Computed values

Compound, System, Method, Remark, "Mean lateral stress at the highest normal stress, tension positive [GPa]", τ on the boundary plane at the highest normal stress [GPa]
Ga substituting for Al at the Σ9 (221)[1-10] symmetric tilt grain boundary in fcc Al, "one Ga atom per 0.48 nm² of boundary, pulled along its normal at 0 K with the lateral lattice held, 80-site bicrystal 5.6 Å across at its narrowest with boundaries 14 Å apart", DFT (r2SCAN), "a rearranged structure's, as it gave way in part first, so it may depend much on the loading steps", 8.4, 0.0
Σ5 [001]-axis symmetric tilt grain boundary with (310) boundary plane in fcc Cu, "pulled along its normal at 0 K with the lateral lattice held, 40-site bicrystal 3.6 Å across at its narrowest with boundaries 12 Å apart, 520 eV cutoff", DFT (r2SCAN), -, 12.4, 0.0